Computed values

The recoil ejection of WF from the surface of initially adsorbate-free W(110) slab with F added at an areal density of 1.2 nm⁻² (kick along the outward normal to the group WF as a whole with ligands that it shared with its neighbours, which has 10 W-W and 1 F-W bonds to the surface and whose W lies 1.62 Å below the highest atom, 0.85 nm² cell at 0 K, one trajectory after a recoil of 11.43 eV) was studied in r²SCAN molecular dynamics, where its change in WF height from 0 to 16.26 fs equals 0.530 Å, its change in WF height from 0 to 33.6 fs equals 1.05 Å, its change in WF height from 0 to 51.79 fs equals 1.54 Å, its change in WF height from 0 to 72.48 fs equals 2.03 Å, its change in WF height from 0 to 98.46 fs equals 2.54 Å and its change in WF height from 0 to 131.09 fs equals 3.04 Å.